Within r²SCAN, SnPb5S3TeSe2 [Cm] is found to have a median optical excitation energy of 2.871 eV and an excess enthalpy over a mechanical mixture of Cm SnPb5S3Te3 and Cm SnPb5S3Se3 of 1.238 meV/atom.

Within M06-SX, Ag3PSe4 [I-42m] is found to have a median optical excitation energy of 4.989 eV.

Within r²SCAN0, PbTi3O7 [P21/m] is found to have a median optical excitation energy of 8.621 eV.

AuAgF6 [R-3] was studied in HLE17, where its median optical excitation energy equals 0.764 eV.

cubic diamond (carbon) was studied in mBJ, where its median optical excitation energy equals 12.07 eV.

Within HSE06+BSE, BeAg2SiTe4 [I-4] is found to have a median optical excitation energy of 4.058 eV.

Within r²SCAN, ytterbium oxysulfide [P-3m1] is found to have a median optical excitation energy of 8.215 eV.

ordered Li4Sr0.5Ca0.5Bi2 [P2/m] was studied in HSE06, where its median optical excitation energy equals 3.431 eV.

In5Sb3S3 [Pmm2] was studied in r²SCAN, where its median optical excitation energy equals 3.733 eV.

ordered Sr0.5Ca0.5Ag2GeS4 [P222] was studied in GW (G0W0 from HSE06), where its median optical excitation energy equals 6.719 eV.

Within RS-DDH, ordered MgGa0.5In1.5O4 [R3m] is found to have a median optical excitation energy of 11.25 eV.

ordered MgAs0.5P3.5 [P1] was studied in HSE06, where its median optical excitation energy equals 5.482 eV and its excess enthalpy over a mechanical mixture of P21/c MgP4 and P21/c MgAs4 equals 11.46 meV/atom.

Rb5CuO2Te [P4/mmm] was studied in RS-DDH, where its median optical excitation energy equals 8.132 eV.

In3GaAl2P6 [C222] was studied in HSE06, where its median optical excitation energy equals 5.336 eV.

Within revTPSS, tricalcium divanadate [R-3m] is found to have a median optical excitation energy of 7.394 eV.

Within PBEsol, ordered Na0.5Li0.5TiIrSn [P-4m2] is found to have a median optical excitation energy of 2.749 eV and an excess enthalpy over a mechanical mixture of F-43m LiTiIrSn and F-43m NaTiIrSn of 7.919 meV/atom.